Q: What does DFT (PBEsol) give for KOCN (potassium isocyanate) [Amm2, No. 38]?
A: The calculated E_g (direct) is 4.47 eV.

Task: estimate the DFT (r2SCAN) result for Ca2Pd [Pnma, No. 62].
Answer: α_sol (flat surface) 38 %, negative of the ratio of the real to the imaginary part of the permittivity at 633 nm 1.08, reflectance at 633 nm 67 % and daylight transmittance at a film thickness of 10 nm 48 %